Cu2InSeS2 (Cc); r2SCAN; plasma frequency: 2.65 eV; rms Fermi velocity: 3.41 ×10⁵ m/s; resistivity times mean free path: 25.5 ×10⁻¹⁶ Ω m²; lowest plasma frequency: 2.37 eV; highest plasma frequency: 3.03 eV; resistivity times mean free path along best axis: 19.4 ×10⁻¹⁶ Ω m²